DFT results

orthorhombic potassium magnesium telluride (K$_2$MgTe$_2$) (#72); DFT (PBEsol); direction-averaged hole mass m$_h$ (harmonic mean) 1.566 m_e; Voigt–Reuss–Hill shear modulus 6.96 GPa; Young's modulus (Voigt–Reuss–Hill average) 18.46 GPa; ν (Hill average) 0.326; longitudinal acoustic velocity (polycrystalline average) 2.891 km s⁻¹